{"formula": "zinc-blende aluminium antimonide", "case": "Fe_Al defect, 1 in 27", "xc": "PBEsol", "remark": "doubtful: the moment doesn't fit the electron count, so bands are partly filled on this k-mesh", "total magnetization of the cell [Bohr magnetons]": 4.25, "largest local magnetic moment (spin contribution) [Bohr magnetons]": 3.156}
{"formula": "Hf2S8SnTi", "sg": "P3m1, #156", "case": "Sn_S⁰ defect (site 8 of 8), 36-atom cell", "xc": "r²SCAN+D3(BJ)", "remark": "doubtful", "total magnetization of the cell [Bohr magnetons]": 0.052, "largest local magnetic moment (spin contribution) [Bohr magnetons]": 0.050}